First-principles data

cadmium selenide CdSe (C2) | r2SCAN | a-axis lattice constant: 7.296 angstrom | unit-cell parameter b: 4.213 angstrom | c-axis length: 9.915 angstrom | mass per unit volume: 6.257 g/cc | nearest-neighbor distance averaged over all atoms: 2.648 angstrom | mean interatomic distance between cadmium and its 4 nearest neighbouring atoms: 2.698 angstrom [experiment: CdSe (hexagonal, P63mc): density 5.655 g/cm³ (single crystal, 298 K)]
molybdenum gallium carbide Mo₂GaC (R3m) | r2SCAN | a-axis lattice constant: 3.024 angstrom | c-axis length: 19.92 angstrom